[MACE-MPA-0 (machine-learned potential)] LaY2TaO7 (space group Cmcm): mean atomic volume = 14.1 Å^3/atom
[PBE] Ga5AlN4P2 (space group P3m1), neutral N interstitial, 36-atom cell (remark: doubtful): density of states within about 0.4 eV of the Fermi energy = 0.124 states/eV per atom
[AM05] Cd4SSeTe2 (space group R3m), Br substitutional on Te (site 2 of 2), site fraction 1/8: calculated max. energy gap near EF = 0.215 eV, calculated ε(lowest unoccupied) − ε(highest occupied) = 0.000 eV
[PBEsol] Si2GeSn (space group Cm): mean atomic volume = 23.8 Å^3/atom
[PBE] CdZnSeTe (space group P3m1), Bi substitutional on Cd (next to 4 Te), site fraction 1/8 (remark: doubtful: the moment doesn't fit the electron count, so bands are partly filled on this k-mesh): total spin magnetic moment of the cell = 0.693 μB, largest atomic spin magnetic moment = 0.398 μB
[r²SCAN] In3Ga2P2As3 (space group R3m), (11-20) surface, 8.2 Å film: calculated min. direct gap = 1.503 eV
[r²SCAN] Ti2SnS3Se3, atomically thin sheet (remark: doubtful: the cell and its end members may not have kept one structure): ΔE_mix vs. isostructural 2D TiSSe and 2D SnSSe = 60.02 meV/atom
[PBE] Re3MoS3Se2Te3 (space group Cm) (remark: doubtful: it includes the strain energy of another functional's geometry): ΔHf = -0.18 eV atom⁻¹
[HSE06] Ge4TeSe3, atomically thin sheet: calculated energy band gap = 1.46 eV
[MACE-MPA-0 (machine-learned potential)] Sc2AlIn3N6 (space group P1): K0 = 123 GPa
[PBEsol] VReSi4 (space group C2/m): mean atomic volume = 12.6 Å^3/atom
[PBEsol] C40 NbSi2 (space group P6422), (0001) surface, 11.0 Å film: density of states within about 0.2 eV of the Fermi energy = 0.750 states/eV per atom
[PBEsol] TiAlN2 (11-20) surface (space group P3m1), d_slab = 9.5 Å: calculated energy band gap = 0.00 eV
[PBEsol] LiI (space group Fm-3m), (110) surface, 8.5 Å film: γ_surf = 0.22 J m⁻²
[LDA] AgSbSe2 (space group P4/mmm): density of states within about 0.4 eV of the Fermi energy = 0.387 states/eV per atom
[PBE] Sn4As3 (space group R-3m), (10-11) surface, 10.7 Å film: density of states within about 0.2 eV of the Fermi energy = 0.363 states/eV per atom
[PW91] ZnSiN2 (11-20) surface (space group R3m), d_slab = 9.1 Å: E_vac − E_CBM = 4.13 eV
[RPBE+D3] akimotoite (MgSiO3) (space group R-3), (0001) surface, 18.3 Å film: IP = 4.74 eV
[PBE] theta-Al2O3, Ce substitutional on Al (4-fold site), site fraction 1/12: a = 12.07 Å, b-axis lattice constant = 3.035 Å, c-axis length = 5.840 Å, average distance from the dopant site to its 4 nearest neighbors = 2.186 Å, change in cell volume per atom = 7.215 %
[PBEsol] Ir2PdNiSi3Ge (space group Pm): mean atomic volume = 14.1 Å^3/atom
[PBEsol] 6H-ZnS (space group P63mc), neutral vacancy on the S sublattice (site 2 of 3), supercell of 36 atoms, under zinc-rich conditions: formation energy E_f = 2.02 eV
[r2SCAN+D3(BJ)] WMoS2Se2 (space group Cm), atomically thin sheet, 1 ML (remark: doubtful): E_vac − E_CBM = 3.67 eV
[PET-MAD-S 1.6 (machine-learned potential)] C (10-11) surface (space group R-3), slab thickness 3.9 Å, H-passivated: surface energy γ relative to the bulk crystal and gas-phase H2 = -1.641 J m⁻²
[PET-OMat-S (machine-learned potential)] WMoN2 (space group P63/mmc), (11-20) surface, 5.6 Å film: γ_surf = 1.82 J m⁻²